[r2SCAN meta-GGA] monoclinic AlGa₂InSe₆ in C2/c: electron effective mass = 0.11 m_0
[r2SCAN meta-GGA] orthorhombic Fe₉AlSi₆ in Amm2, close dopant pair (remark: doubtful): total magnetization of the cell = 31.14 Bohr magnetons, energy of the pair relative to the two isolated defects = 0.574 eV
[HSE06 hybrid DFT] tetragonal ZnZr₂ScN in P4/mmm: DOS near EF (about ±0.4 eV) = 0.358 states/eV per atom
[DFT (PBEsol)] rhombohedral MnB₂GeO₆ in R-3, silicon replacing boron, 1 out of 8: total magnetization of the cell = 19 Bohr magnetons, largest atomic spin magnetic moment = 4.215 Bohr magnetons